Calculated properties

Task: estimate the PBE0-D3(BJ) on r2SCAN+rVV10 geometries result for one CO2 molecule in a-GeS2 (remark: not checked against measurements; a learned potential made the glass; in some cells a structure isn't fully relaxed, or the barrier is only a lower bound for its path).
Answer: overall diffusion barrier along the optimal minimum-energy path (MEP) through the glass, referenced to the lowest-energy site (5-cell median) 0.65 eV

Q: What does r2SCAN+rVV10 give for one H2O molecule in a-La2Si2O7 (at one cell's bottleneck, in a ring of 2 La, 3 Si and 5 O atoms, centred 1.29 Å from the nearest atom of the undisturbed glass, closest contact H to O 1.82 Å) (remark: not checked against measurements; a learned potential made the glass; bonds of the glass change; for the intact gas, which may also react with the glass; a lower path may be missing; counted from a lower form of the glass)?
A: The migration energy E_m (deepest site to the peak of the lowest-barrier path across the glass) is 2.13 eV.

Task: estimate the r2SCAN+rVV10 result for one Ar atom in a-LaAlO3 (at one cell's bottleneck, in a ring of 4 Al, 2 La and 6 O atoms, centred 1.13 Å from the nearest atom of the undisturbed glass, closest contact Ar to O 2.59 Å) (remark: not checked against measurements; a learned potential made the glass; bonds of the glass change; counted from a lower form of the glass; a structure isn't fully relaxed).
Answer: migration energy E_m (deepest site to the peak of the lowest-barrier path across the glass) 3.07 eV